Simulation summary

Formula, Method, Remark, Result
Al(N(CH3)2)2(Cp)* → Al(N(CH3)2)2* + (Cp)* on the Al/Ir-terminated IrAl(110) surface, optB88-vdW//rev-vdW-DF2, "the same calculation in rev-vdW-DF2 missed its lab check; the barrier may be too low, as DFT didn't follow the whole path", activation energy from the adsorbed reactant 0.44 eV; ETS − E(gas-phase reactant) -2.93 eV
"loss of one H atom from adsorbed CH3CH to the Ni/Si-terminated NiSi(111) surface, leaving CH2CH* and H*", optB88-vdW//rev-vdW-DF2, the same calculation in rev-vdW-DF2 missed its lab check, activation energy from the adsorbed reactant 1.43 eV
"loss of one H atom from adsorbed CH3CH2CH to the Co/Si-terminated CoSi(100) surface, leaving CH3CH2C* and H*", RPBE//rev-vdW-DF2, -, activation energy from the adsorbed reactant 0.84 eV
the reaction CH2C* → CHC* + H* on Mo/N-terminated β-Mo2N(001), rev-vdW-DF2, this method missed its lab check; the program warned about an electronic state, activation energy from the adsorbed reactant 0.77 eV
AlH3Cl* → AlH2Cl* + H* on Mo(110), r²SCAN+rVV10//rev-vdW-DF2, "the same calculation in rev-vdW-DF2 missed its lab check; a bond is so stretched that an adsorbate may be little more than its pieces; the program warned about an electronic state; the barrier may be too low, as DFT didn't follow the whole path", activation energy from the adsorbed reactant 0.42 eV
dissociation of adsorbed CH3C(C)CH into adsorbed CH3CC and CH on the Si-terminated Mo5Si3(110) surface, rev-vdW-DF2, this method missed its lab check, activation energy from the adsorbed reactant 0.80 eV
the reaction SiFN(CH3)2* → SiN(CH3)2* + F* on Si-terminated CoSi2(111), optB88-vdW//rev-vdW-DF2, the same calculation in rev-vdW-DF2 missed its lab check, activation energy from the adsorbed reactant 0.84 eV
decomposition step of surface-bound cyclic CCH(O)CHCHCH to cyclic CCCH(O)CHCH plus adsorbed H on Ru(10-15), RPBE//rev-vdW-DF2, -, activation energy from the adsorbed reactant 0.49 eV